a-HfO₂ with an OH site density of 6.7 sites/nm², reaction [CH3S]* + HfCl4 → Cl* + [CH3S]HfCl3 at a full inhibitor layer of methanethiol (bound by MeSH + OH* → CH3S* + H2O; 3.3 per nm²), 1.19 nm² cell
functional: ωB97M-V//r2SCAN+rVV10
remark: not checked against measurements; in the adsorbed product the ligand only bridges to the surface; one patch of a glass that a learned potential made
reaction energy to the adsorbed products, relative to the separated reactants: -1.32 eV

amorphous MoO3 with 4.1 OH per nm² (a model of molybdenum's native oxide), reaction O-H* + Ru(EtCp)2 → O-Ru(EtCp)* + EtCpH (Ru(EtCp)2 = bis(ethylcyclopentadienyl)ruthenium) at a full inhibitor layer of butanethiol (bound by BuSH + OH* → C4H9S* + H2O; 4.1 per nm²), less one molecule per cell,, 1.46 nm² cell
functional: rev-vdW-DF2//r2SCAN+rVV10
remark: not checked against measurements; one patch of a glass that a learned potential made; other bonds change too
E(separated products) − E(separated reactants): 0.27 eV

F-covered TiN(111) with all sites of the next N plane occupied by F, reaction F* + Hf(NMe2)4 → NMe2* + HfF(NMe2)3 (Hf(NMe2)4 = tetrakis(dimethylamido)hafnium), 0.93 nm² cell
functional: rev-vdW-DF2//r2SCAN+rVV10
remark: not checked against measurements; the product isn't quite the equation's
E(separated products) − E(separated reactants): 0.56 eV

(101) surface of α-cristobalite SiO₂ with 4.9 single Si-OH groups per nm², reaction Mo(CO)6 → Mo(CO)5* + CO, 1.63 nm² cell
functional: ωB97M-V//r2SCAN+rVV10
remark: not checked against measurements
reaction energy to the adsorbed products, relative to the separated reactants: 0.11 eV
E(separated products) − E(separated reactants): 0.31 eV
gaseous product desorption energy: 0.20 eV

Mo(110) with a (2×1) array of threefold-coordinated O adatoms at a coverage of 0.5 ML, reaction [C6H6N]* + MoO2Cl2 → Cl* + [C6H6N]MoO2Cl at a full inhibitor layer of aniline (bound by aniline → C6H6N* + ½ H2; 3.9 per nm²), less one molecule per cell,, 1.82 nm² cell
functional: rev-vdW-DF2//r2SCAN+rVV10
remark: not checked against measurements
E(separated products) − E(separated reactants): 0.39 eV

Si(100)-(2×1) surface with one OH and one H per dimer and all OH groups aligned on one side of the row, reaction O-H* + MoCl5 → O-MoCl4* + HCl, 1.18 nm² cell
functional: HSE06-D3(BJ)//r2SCAN+rVV10 with a ωB97M-V cluster correction
remark: not checked against measurements; other bonds change too
reaction energy to the adsorbed products, relative to the separated reactants: -1.30 eV
E(separated products) − E(separated reactants): -1.00 eV
gaseous product desorption energy: 0.31 eV

clean Ru(0001) surface, reaction RuO4 → RuO3* + O* at a full inhibitor layer of octylphosphonic acid (bound by OctPO3H2 → PC8H18O3* + ½ H2; 5.7 per nm²), less one molecule per cell,, 1.57 nm² cell
functional: r2SCAN+rVV10
remark: not checked against measurements; other bonds change too; the reference layer relaxed to a lower form
reaction energy to the adsorbed products, relative to the separated reactants: -3.34 eV

a-Al₂O₃ with 7.2 F/nm², reaction F* + HfCl4 → Cl* + HfFCl3 at a full inhibitor layer of (dimethylamino)trimethylsilane (bound by SiMe3(NMe2) → SiMe3(NMe2)*; 0.9 per nm²), 1.11 nm² cell
functional: optB88-vdW//r2SCAN+rVV10
remark: not checked against measurements; one patch of a glass that a learned potential made; the slab has a lower form
reaction energy to the adsorbed products, relative to the separated reactants: -1.37 eV
E(separated products) − E(separated reactants): 0.01 eV

Si0.5Ge0.5(100), with OH on each dimer's Si and H on its Ge, on alternate sides of the row, reaction O-H* + Ru(tmm)(CO)3 → O-Ru(CO)3(tmm·H)* (Ru(tmm)(CO)3 = tricarbonyl(trimethylenemethane)ruthenium), 1.22 nm² cell
functional: HSE06-D3(BJ)//r2SCAN+rVV10
remark: not checked against measurements; one random arrangement of the alloy
reaction energy to the adsorbed products, relative to the separated reactants: -0.66 eV

bare Co(0001), reaction [C4H10O3P]* + HfCl4 → Cl* + [C4H10O3P]HfCl3* at a full inhibitor layer of butylphosphonic acid (bound by BuPO3H2 → PC4H10O3* + ½ H2; 5.4 per nm²), 1.47 nm² cell
functional: r2SCAN+rVV10
remark: not checked against measurements
reaction energy to the adsorbed products, relative to the separated reactants: 0.21 eV

hydroxylated m-ZrO₂(1̄11) with 4.5 bridging OH/nm², reaction Ru(tmm)(CO)3 → Ru(tmm)(CO)2* + CO (Ru(tmm)(CO)3 = tricarbonyl(trimethylenemethane)ruthenium) at a full inhibitor layer of ethanol (bound by EtOH + OH* → C2H5O* + H2O; 4.5 per nm²), 1.33 nm² cell
functional: rev-vdW-DF2//r2SCAN+rVV10
remark: not checked against measurements; other bonds change too
reaction energy to the adsorbed products, relative to the separated reactants: 2.78 eV
E(separated products) − E(separated reactants): 1.88 eV

clean Ta(110) surface, reaction Hf(NMe2)4 → HfC6H18N3* + C2H5N* + H* (in which further bonds part too; Hf(NMe2)4 = tetrakis(dimethylamido)hafnium), 1.23 nm² cell
functional: RPBE//r2SCAN+rVV10
remark: not checked against measurements
reaction energy to the adsorbed products, relative to the separated reactants: -1.75 eV